DFT results

Task: estimate the GGA-PBEsol result for Ni$_{3}$PdPt$_{2}$Fe$_{2}$ in #25.
Answer: maximum first-shell Ni–neighbour separation r$_{max}$ 2.678 angstrom

Q: What does GGA-PBE give for Sn$_{4}$Ni$_{3}$ in #12 (-0.5% uniaxial strain along [010])?
A: The maximum first-shell Ni–neighbour separation r$_{max}$ is 2.793 angstrom and the ⟨ε$_{⊥}$⟩ is 0.175 %.

Q: What does GGA-PBE give for PtNiSi2 in Pmn21?
A: The maximum first-shell Ni–neighbour separation r$_{max}$ is 2.836 angstrom.

Q: What does GGA-PBEsol give for Ni$_{3}$Mg$_{4}$ in #12 (-4.5% biaxial strain in the (001) plane)?
A: The maximum first-shell Ni–neighbour separation r$_{max}$ is 2.773 angstrom and the out-of-plane strain normal to (001) is 6.717 %.

Q: What does GGA-PBEsol give for Ni3Ag3Sn2 in Amm2 (-3% biaxial strain in the (001) plane)?
A: The maximum first-shell Ni–neighbour separation r$_{max}$ is 3.265 angstrom and the out-of-plane strain normal to (001) is 5.535 %.

Task: estimate the GGA-PBEsol result for Ni5Ge3 in C2/c (+1% uniaxial strain along [001]).
Answer: maximum first-shell Ni–neighbour separation r$_{max}$ 2.840 angstrom and ⟨ε$_{⊥}$⟩ -0.312 %

Q: What does r²SCAN give for PbNi2O3 in Cmmm (at 2 GPa)?
A: The maximum first-shell Ni–neighbour separation r$_{max}$ is 1.888 angstrom and the relative change in volume ΔV/V$_{0}$ is -2.103 %.

Q: What does r²SCAN give for Sn$_{2}$Cu$_{3}$Ni$_{3}$ in #25 (+2% biaxial strain in the (100) plane)?
A: The maximum first-shell Ni–neighbour separation r$_{max}$ is 2.795 angstrom and the out-of-plane strain normal to (100) is -1.780 %.

Q: What does GGA-PBE give for Ni$_{4}$GeSi$_{3}$ in #6 (+1.5% biaxial strain in the (001) plane)?
A: The maximum first-shell Ni–neighbour separation r$_{max}$ is 2.860 angstrom and the out-of-plane strain normal to (001) is -1.381 %.

Q: What does GGA-PBEsol give for Ni$_{2}$PdCo in #25 (+2.4% biaxial strain in the (010) plane)?
A: The maximum first-shell Ni–neighbour separation r$_{max}$ is 2.752 angstrom and the out-of-plane strain normal to (010) is -1.937 %.

Q: What does GGA-PBEsol give for FePtPdNi in P2/m (+4.5% uniaxial strain along [100])?
A: The maximum first-shell Ni–neighbour separation r$_{max}$ is 2.704 angstrom and the ⟨ε$_{⊥}$⟩ is -1.202 %.

Task: estimate the r²SCAN result for NiRuGe$_{2}$ in #31 (-1% biaxial strain in the (010) plane).
Answer: maximum first-shell Ni–neighbour separation r$_{max}$ 2.570 angstrom and out-of-plane strain normal to (010) 0.883 %